DFT results

Formula  Method  Remark  Result
interface between largely disordered NiSr and a-HfSiO<sub>4</sub>, with 7 interfacial O atoms per nm²  r²SCAN  a learned potential made the glass; this method failed its lab check  eWF 3.616 eV
Ni(111) on rhombohedral perovskite-type LaAlO<sub>3</sub>(11−20)  r2SCAN+rVV10 with HSE06 band edges  -  Schottky barrier to the conduction band 1.60 eV
LaRu<sub>2</sub>(110) [Fd-3m]/YF<sub>3</sub>(010) [Pnma]  r2SCAN+rVV10  this method failed a lab check: work of separation  work of separation 0.77 J/m²
RuAl(110) on delafossite-type PtCoO<sub>2</sub>(01−12)  r2SCAN+rVV10  -  interfacial separation 1.72 Å
Pnnm InS(101) on P42/nmc HfO2(101)  r2SCAN+rVV10 with HSE06 band edges  -  valence-band edge of the film above that of the substrate 2.53 eV; conduction-band edge of the film above that of the substrate -1.89 eV
AlAs(110) [F-43m]/Ga<sub>7</sub>Te<sub>10</sub>(01-12) [R32]  r2SCAN+rVV10 with HSE06 band edges  -  valence-band edge of the film above that of the substrate -0.65 eV; conduction-band edge of the film above that of the substrate -0.16 eV
Cu(100) [Fm-3m]/CaMgC<sub>2</sub>O<sub>6</sub>(10-14) [R-3]  r2SCAN+rVV10 with HSE06 band edges  this method failed a lab check: a barrier's change between two metals on one substrate  Schottky barrier to the conduction band 2.90 eV; Schottky barrier to the valence band 4.30 eV
Pt<sub>6</sub>Si<sub>5</sub>(001) [P2<sub>1</sub>/m]/SrTa<sub>4</sub>O<sub>11</sub>(11-20) [P6<sub>3</sub>22]  r2SCAN+rVV10 with HSE06 band edges  this method failed a lab check: a barrier's change between two metals on one substrate  Schottky barrier to the conduction band 0.85 eV; Schottky barrier to the valence band 4.06 eV
BaZrO<sub>3</sub>(110) [Pm-3m]/CoSi<sub>2</sub>(110) [Fm-3m]  r2SCAN+rVV10  an idealized interface; this method failed its lab check  clamped-ion inverse interface capacitance -2.5 m²/F; excess equivalent oxide thickness Δt<sub>eq</sub> at fixed ionic positions -0.9 Å
crystalline Nb3TiN4 on amorphous Al2O3 with 2 O/nm² between them  r²SCAN  a learned potential made the glass; this method failed its lab check  eWF 4.880 eV
Fd-3m MgAl2O4(110) on P-4m2 Ga2AsP(100) [zincblende (110)]  r2SCAN+rVV10 with HSE06 band edges  -  valence-band edge of the film above that of the substrate -3.87 eV; conduction-band edge of the film above that of the substrate 1.64 eV
Th<sub>3</sub>P<sub>4</sub>(100) [I-43d]/SrTiO<sub>3</sub>(100) [Pm-3m]  r2SCAN+rVV10 with HSE06 band edges  -  valence-band edge of the film above that of the substrate 2.81 eV; conduction-band edge of the film above that of the substrate 0.03 eV
LaGa2 on AlP(110)  r2SCAN with HSE06 band edges  this method failed its lab check  Schottky barrier to the conduction band 0.65 eV; Schottky barrier to the valence band 1.60 eV
Pm-3m NiAl(110) on F-43m CdSe(110)  r2SCAN+rVV10  this method failed a lab check: work of separation  work of separation 1.03 J/m²
TiGa3 on Ge(111)  r²SCAN  -  areal energy density of the interface 1.02 J/m²
SrS(100) [Fm-3m]/ZnWO<sub>4</sub>(010) [P2/c]  r2SCAN+rVV10 with HSE06 band edges  -  valence-band edge of the film above that of the substrate 2.05 eV; conduction-band edge of the film above that of the substrate 1.12 eV
Sc<sub>4</sub>C<sub>3</sub>(100) [I-43d]/BaS<sub>3</sub>(001) [P-42<sub>1</sub>m]  r2SCAN+rVV10 with HSE06 band edges  -  valence-band edge of the film above that of the substrate 2.12 eV; conduction-band edge of the film above that of the substrate 0.63 eV
Pb<sub>3</sub>O<sub>4</sub>(110) [Pbam]/BN(0001) [P6<sub>3</sub>/mmc]  r2SCAN+rVV10 with HSE06 band edges  -  valence-band edge of the film above that of the substrate 1.32 eV; conduction-band edge of the film above that of the substrate -2.45 eV
Pt(111) on BN(110) (zinc blende structure)  r2SCAN+rVV10  -  interfacial separation 1.97 Å
Cu<sub>3</sub>Al(001) [Pmmn]/ZnSiAs<sub>2</sub>(110) [I-42d]  r2SCAN+rVV10  -  shortest nearest-neighbour distance across the interface 2.26 Å; interface dipole potential 0.20 eV
amorphous Nd2O3 on 3C-SiC  r²SCAN  a learned potential made the glass; this method failed its lab check  density of the insulating layer 6.466 g/cm³; high-frequency dielectric constant of the insulator 4.085
a-Mg<sub>0.8</sub>Si<sub>0.2</sub>O<sub>0.87</sub>N<sub>0.22</sub>/GaN gate stack  r²SCAN  a learned potential made the glass  density of the insulating layer 2.821 g/cm³; high-frequency dielectric constant of the insulator 3.033
MgRh on 4H-SiC(0001)  r²SCAN  -  areal energy density of the interface 1.14 J/m²
Cd(0001) on wolframite-type ZnWO<sub>4</sub>(010)  r2SCAN+rVV10 with HSE06 band edges  -  Schottky barrier to the conduction band 0.39 eV
crystalline WC on amorphous HfSiO4 with 4.5 O/nm² between them  r²SCAN  a learned potential made the glass  work function of the separated electrode 5.990 eV
a-La<sub>0.9</sub>Lu<sub>0.1</sub>O<sub>1.5</sub>/GaN gate stack  r2SCAN with hybrid band edges  a learned potential made the glass  valence-band edge of the semiconductor above that of the insulator 0.017 eV
a-P<sub>0.7</sub>Si<sub>0.3</sub>O<sub>2.35</sub>/4H-SiC gate stack  r²SCAN  a learned potential made the glass  density of the insulating layer 1.936 g/cm³; high-frequency dielectric constant of the insulator 1.970
LiPb(11-20) [R-3m]/MoB<sub>2</sub>(10-14) [R-3m]  r2SCAN+rVV10  -  work of separation 1.77 J/m²; shortest nearest-neighbour distance across the interface 2.29 Å; contact potential difference Φ(film) − Φ(substrate) -1.02 eV
Cmcm Sr2Ta2O7(010) on Fd-3m Ge(110)  r2SCAN+rVV10 with HSE06 band edges  -  valence-band edge of the film above that of the substrate -4.23 eV; conduction-band edge of the film above that of the substrate -0.55 eV
a-Y<sub>0.6</sub>Al<sub>0.4</sub>O<sub>1.5</sub>/InGaAs<sub>2</sub> gate stack  r2SCAN with hybrid band edges  a learned potential made the glass; this method failed its lab check  conduction-band edge of the insulator above that of the semiconductor 2.941 eV; valence-band edge of the semiconductor above that of the insulator 2.744 eV
CuInS<sub>2</sub>(110) [I-42d]/CuAlSe<sub>2</sub>(110) [I-42d], coincidence cell 2  r2SCAN+rVV10  this method missed its lab check  conduction-band edge of the film above that of the substrate -1.20 eV
I41/a CaWO4(101) on P-3m1 Sm2O2S(0001)  r2SCAN+rVV10  -  work of separation 0.81 J/m²; shortest nearest-neighbour distance across the interface 2.26 Å; interface dipole potential -0.82 eV